Simulation summary

## Cr3TiTe8 [R-3m, #166]
LDA results
remark: doubtful: differences from other cells or methods may come from unequal k-meshes, smearings or other settings
spin polarization near the Fermi level: 41.67 %